compound, symmetry, system, theory, calculated band gap Eg [eV]
VW4Ge3, I4/mcm, +0.75% biaxial strain in the (001) plane, r²SCAN, 0.00
C6H14N2O10, P-1, -, vdW-DF3-opt2, 2.50
GaBrF, No. 2, -, evGW0@PBEsol, 4.73
Sn3WSe8, No. 10, -, HSE, 0.00
B2PAs, No. 156, biaxially strained by -2.4% in the (0001) plane, GFN1-xTB (tight binding), 2.02
Nb8Au, I4/mmm, -1% biaxial strain in the (001) plane, OFR2, 0.00
Mn6ZrGe6, No. 191, ferromagnetic alignment, rVV10, 0.00
LiRbH2Br2Cl2, No. 5, uniaxial strain ∥ [010]: +1.2%, r²SCAN, 5.21
C10H8N2, No. 14, uniaxial strain ∥ [001]: +3%, vdW-DF3-opt1, 3.20
Hg9BeMg2S6Te6, No. 8, -, B3LYP, 0.62
Pt3PdSe8, No. 148, -, GGA-PBEsol, 0.00
TiPt2S2Se4, P3m1, at 1.5 GPa, HSE06+D3(BJ), 0.00